Calculated properties

Q: What does GGA-PBEsol give for Hf$_{3}$Ti$_{3}$GeSi$_{2}$ (P$\bar{6}$2m, no. 189)?
A: The bulk modulus is 151 GPa.

Q: What does SOGGA11-X give for SrCdSCl$_{2}$ (P2/m, no. 10)?
A: The calculated band gap is 4.60 eV.

Q: What does DD-RSH-CAM give for InAl$_{3}$PAs$_{3}$ (Pmm2, no. 25)?
A: The calculated smallest direct gap is 2.002 eV.

Task: estimate the GLLB-SC result for Ta3N5 (Cmcm).
Answer: calculated band gap 2.63 eV

Q: What does HISS+SOC give for Ag$_{2}$NiAu (P4/mmm, no. 123) (at 4.5 GPa)?
A: The volume is 15.1 Å³ per atom.

Task: estimate the rev-vdW-DF2 result for GaAl3N2Sb2 (Pm).
Answer: formation energy -0.39 eV per atom

Task: estimate the HSE result for BaCaPb (Pnma, no. 62) (-0.5% biaxial strain in the (100) plane).
Answer: calculated band gap 0.65 eV

Q: What does PBEsol+DMFT give for WNi$_{4}$Al$_{3}$ (I4/mmm, no. 139)?
A: The largest lasting moment of a d shell in the paramagnet is 0.039 μB, the largest instantaneous moment of a d shell is 0.989 μB and the mass enhancement of the quasiparticles is 1.165.